CdLa2NiO6 in #146, R3 ordering, 43% unlike pairs / DFT-PBEsol / energy relative to the R-3 ordering with 57% unlike pairs: 77.59 meV per atom / mh* (harmonic average over directions): 3.829 m0
CaRuPb2O6 in R-3, R-3 order with 50% unlike pairs / DFT-HSE06 (remark: doubtful: it includes the strain energy of another functional's geometry) / energy relative to the R-3 ordering with 57% unlike pairs: 37.52 meV per atom